Calculations on a (001) film of MnNi2 (about 11 Å thick ({100} on the underlying cubic axes), with Pd for the outermost Mn) with BEEF-vdW yield a work function φ of 5.19 eV. Calculations on the (1 0 0) surface of tetragonal Mg2YAu2 in #139 (4.0 Å film) with TM yield a work function φ of 3.72 eV. With HSE06, we obtain for the (10-10) surface of Sc3NiGa3Ge2 in P-62m (17.2 Å film) a work function φ of 3.46 eV. With optB88-vdW, we obtain for a sheet of trigonal YGaI in #164 (2 layers) a work function φ of 4.06 eV. With PBEsol, we obtain for a neutral Cr vacancy in CrNi6Sb in P4/mmm (32-atom cell) a N(E) within ~0.4 eV of EF of 1.106 states/eV per atom, a spin polarization P close to the Fermi level of 26.68 %, a total magnetic moment per cell of 4.724 Bohr magnetons and a highest spin magnetic moment among all atomic sites of 1.488 Bohr magnetons. With r2SCAN, we obtain for the (1 1 0) surface of tetragonal Sr8Ca in #139 (17.6 Å film) a work function φ of 2.56 eV. Calculations on Ni6Pd2Sn3Sb in Pmm2 with vdW-DF2 yield a N(E) within ~0.4 eV of EF of 0.764 states/eV per atom. Calculations on a Br_O center (3-fold site) in rhombohedral HfNb3O6 in #148 (1 in 24) with N12 (remark: doubtful: it includes the strain energy of another functional's geometry) yield a substitutional energy of 5.12 eV.